Ag4V3CoO8 (space group C2/m); r²SCAN; magnetic moment 0.50 μB/atom
Hg3SeTe2 (space group P-3m1), at 1 GPa; GGA-PBE; volume 27.0 Å³/atom
rock-salt NbC (space group Fm-3m); GGA-PBE; density of states within about 0.2 eV of the Fermi level 0.362 states/eV per atom; mean Fermi velocity 8.184 10⁵ m/s
Cd5S4Se (space group Imm2), under uniaxial strain of +2.4% in the [001] direction; GGA-PBEsol; volume 25.5 Å³/atom
InGa2N3 (space group Cm), under uniaxial strain of -1% in the [010] direction; HSE06@PBE; calculated band gap 1.73 eV
Nb2W2S5TeSe2 (space group Pm), +1.12% shear strain between [010] and [100]; r2SCAN+D3(BJ); calculated band gap 0.00 eV
GeSi7C8 (space group P3m1); HSE06@PBE; calculated band gap 2.91 eV
MoAl2 (space group Fm-3m); PET-OMat-S (machine-learned potential); lowest optical phonon at the zone centre (negative if imaginary) 252.2 cm⁻¹
VSSe, free-standing 2D crystal, using the MoSSe cell parameters; GGA-PBE; largest spin moment on one atom 0.767 μB
Nb4CN3 (space group P-6m2); r2SCAN+D3(BJ)-ATM; density of states within about 0.4 eV of the Fermi level 0.396 states/eV per atom
SbB3N4 (space group P-6m2); MACE-MPA-0 (machine-learned potential) (remark: doubtful: it includes the strain energy of another functional's geometry); formation energy 1.11 eV/atom
ZrTiN2 (space group P4/mmm), +3% uniaxial strain along [001]; GGA-PBE; density of states within about 0.2 eV of the Fermi level 0.450 states/eV per atom; mean Fermi velocity 6.851 10⁵ m/s; energy relative to the unstrained cell 13.20 meV/atom; uniaxial stress, positive in tension 12.50 GPa
Fe2PtCo (space group I4/mmm), using the Fe2PtPd cell parameters; GGA-PBEsol; mean distance to the nearest neighbour 2.648 Å; mean distance from the Co site to its 12 nearest neighbours 2.659 Å
Hf3Zr4N7 (space group C2/m); PET-OMat-S (machine-learned potential); formation energy -1.82 eV/atom
stannite Ag2ZnSnTe4, under uniaxial strain of -4.5% in the [001] direction; GGA-PBEsol; energy relative to the unstrained cell 5.126 meV/atom; uniaxial stress, positive in tension -1.062 GPa
InGaNSb (space group R3m), (10-10) in-plane biaxial strain of +1.6%; SevenNet-l3i5 (machine-learned potential); energy relative to the unstrained cell 2.449 meV/atom; mean in-plane stress, positive in tension 1.060 GPa